Calculated properties

compound  symmetry  method  result
Pd₆InTe₂ (palladium indium telluride)  P6̄2m  DFT (r2SCAN)  Vzz(In) -1.41 ×10²¹ V/m²; electric field gradient asymmetry η at the indium nucleus 0.00; size of the In NMR quadrupolar coupling CQ 26.3 MHz; frequency of the uppermost In NQR line 4.38 MHz; Vzz(Te) 0.46 ×10²¹ V/m²; electric field gradient asymmetry η at the tellurium nucleus 0.00
CaCoB₁₄ (calcium cobalt boride)  Imma  DFT (r2SCAN)  Vzz(Ca) 3.50 ×10²¹ V/m²; electric field gradient asymmetry η at the calcium nucleus 0.45; size of the Ca NMR quadrupolar coupling CQ 3.46 MHz; frequency of the uppermost Ca NQR line 0.725 MHz; Vzz(Co) 7.00 ×10²¹ V/m²; electric field gradient asymmetry η at the cobalt nucleus 0.89
AgScF₄ (silver scandium fluoride)  P2₁/c  DFT (r2SCAN)  Vzz(Ag) 11.9 ×10²¹ V/m²; electric field gradient asymmetry η at the silver nucleus 0.51; Vzz(Sc) -3.97 ×10²¹ V/m²; electric field gradient asymmetry η at the scandium nucleus 0.14; size of the Sc NMR quadrupolar coupling CQ 21.1 MHz; frequency of the uppermost Sc NQR line 4.52 MHz
Sr₂Ru₂Ge₂C  C2/m  DFT (r2SCAN)  Vzz(C) -3.52 ×10²¹ V/m²; electric field gradient asymmetry η at the carbon nucleus 0.31